AgAuS in Cmcm by rSCAN (remark: doubtful: it includes the strain energy of another functional's geometry) => energy of formation 0.00 eV/atom